DFT results

GdDy3Ni4 [Pm]; r2SCAN, from the Fermi surface; average unscreened plasma frequency: 3.41 eV
tetragonal Hf2NiAl8 [P4/mmm]; r2SCAN, from the Fermi surface; average unscreened plasma frequency: 4.68 eV
trigonal Ir2Pt [P-3m1]; r2SCAN, from the Fermi surface; average unscreened plasma frequency: 8.22 eV
Cu2Sb-type MnAlGe [P4/nmm]; r2SCAN, from the Fermi surface; average unscreened plasma frequency: 3.58 eV
orthorhombic Ti3IrN [Cmcm]; r2SCAN, from the Fermi surface; average unscreened plasma frequency: 2.70 eV
orthorhombic PrNiGe [Pnma]; r2SCAN, from the Fermi surface; average unscreened plasma frequency: 2.79 eV
ScNiGe [Pnma]; r2SCAN, from the Fermi surface; average unscreened plasma frequency: 3.54 eV
tetragonal Ta4Nb2W3 [I4/mmm]; r2SCAN, from the Fermi surface; average unscreened plasma frequency: 7.14 eV
orthorhombic Rh5Si3 [Pbam]; r2SCAN, from the Fermi surface; average unscreened plasma frequency: 2.75 eV
tetragonal MnAl3 [I4/mmm]; r2SCAN, from the Fermi surface; average unscreened plasma frequency: 4.00 eV
tetragonal HfCuSi2 [P4/nmm]; r2SCAN, from the Fermi surface; average unscreened plasma frequency: 4.44 eV
orthorhombic MnRh6Zn5 [Cmmm]; r2SCAN, from the Fermi surface; average unscreened plasma frequency: 3.59 eV
tetragonal Mn3Co4Ge [I4/mmm]; r2SCAN, from the Fermi surface; average unscreened plasma frequency: 2.82 eV
rhombohedral Ca2Rh3Si [R-3m]; r2SCAN, from the Fermi surface; average unscreened plasma frequency: 4.33 eV
hexagonal Zr3Ru3Ge2B [P-62m]; r2SCAN, from the Fermi surface; average unscreened plasma frequency: 3.53 eV
orthorhombic MnCo5Al6 [Cmmm]; r2SCAN, from the Fermi surface; average unscreened plasma frequency: 3.04 eV